Calculated properties

At the WC level, TiAl in Cmmm shows a theoretical bandgap energy of 0.00 eV. Measurements on TiAl (phase not stated) find a band gap of 0 eV (metallic, no gap). At the SevenNet-0 (machine-learned potential) level, orthorhombic TaHf2VO8 in Cmm2, orthorhombic shows a softest optical mode frequency at q = 0 (negative if unstable) of 71.99 cm^-1. According to GGA-PBE, HfNb4C5 in R-3m (-1.2% biaxial strain in the (0001) plane) (remark: doubtful) has a DOS near EF (about ±0.2 eV) of 0.276 states/eV per atom. According to PW91, tetragonal rutile stannic oxide (-1.5% [100] uniaxial strain) has a softest optical mode frequency at q = 0 (negative if unstable) of 109.1 cm^-1.